Computed values

formula	system	method	remark	pKa (25 °C)
deprotonation of [TiOCl2(H2O)3] to [TiOCl2(OH)(H2O)2]⁻ and H⁺ in aqueous solution	-	PBE0-D3(BJ)/SMD//B3LYP-D4 with no outer waters and a literature proton hydration energy	the same calculation in ωB97M-V/SMD missed its lab check; the method's mean absolute error on like measurements is 4.1 log units; a structure keeps a stray imaginary mode	3.5
acid–base equilibrium [Y(HO2)(H2O)6]²⁺ ⇌ H⁺ + [Y(HO2)(OH)(H2O)5]⁺ in aqueous medium	ligand, in any protonation state: peroxide	LC-ωPBE-D3(BJ)/SMD//B3LYP-D4 with no outer waters and a literature proton hydration energy	the same calculation in ωB97M-V/SMD missed its lab check; the method's mean absolute error on like measurements is 4.1 log units	11.3